r²SCAN+U gives ScVO$_3$ (R$\bar{3}$, #148) a mass-specific isochoric heat capacity at 298 K of 0.662 kJ/(kg K).
r²SCAN+rVV10 gives CaAg$_2$F$_6$ (P$\bar{1}$, #2) a mass-specific isochoric heat capacity at 298 K of 0.537 kJ/(kg K).
r2SCAN predicts that Cu2CdGeSe3S (Cm) has a mass-specific isochoric heat capacity at 298 K of 0.324 kJ/(kg K).
r2SCAN predicts that LiAlSiO$_4$·H$_2$O (Pna2$_1$, #33) has a mass-specific isochoric heat capacity at 298 K of 1.01 kJ/(kg K).
r2SCAN predicts that ordered Mg$_{0.75}$Zn$_{0.25}$O (Pm$\bar{3}$m, #221) has a mass-specific isochoric heat capacity at 298 K of 0.756 kJ/(kg K).
r2SCAN predicts that Cu$_3$NbSe$_2$S$_2$ (Cmm2, #35) has a mass-specific isochoric heat capacity at 298 K of 0.363 kJ/(kg K).
r2SCAN gives YSc$_3$(BO$_3$)$_4$ (P$\bar{1}$, #2) a mass-specific isochoric heat capacity at 298 K of 0.687 kJ/(kg K).
r²SCAN+rVV10 predicts that Ag$_2$CdSiSe$_3$S (Cm, #8) has a mass-specific isochoric heat capacity at 298 K of 0.296 kJ/(kg K).
r²SCAN+U predicts that MnSc$_2$VO$_6$ (P1, #1) has a mass-specific isochoric heat capacity at 298 K of 0.656 kJ/(kg K).
r2SCAN gives Cr4Se3S3 (R3) a mass-specific isochoric heat capacity at 298 K of 0.417 kJ/(kg K).
r2SCAN gives BaAlF5 (P212121) a mass-specific isochoric heat capacity at 298 K of 0.548 kJ/(kg K).
r²SCAN+rVV10 gives Bi$_2$GeTe$_4$ (R$\bar{3}$m, #166) a mass-specific isochoric heat capacity at 298 K of 0.172 kJ/(kg K).
r²SCAN+rVV10 predicts that La2S3 (Pnma) has a mass-specific isochoric heat capacity at 298 K of 0.312 kJ/(kg K).
r2SCAN predicts that Rb$_2$Al$_2$Si$_3$O$_{10}$ (Fdd2, #43) has a mass-specific isochoric heat capacity at 298 K of 0.594 kJ/(kg K).
r2SCAN gives CaMnOSe (Cmc2$_1$, #36) a mass-specific isochoric heat capacity at 298 K of 0.467 kJ/(kg K).
r²SCAN+rVV10 gives CaSnI4 (C2/m) a mass-specific isochoric heat capacity at 298 K of 0.220 kJ/(kg K).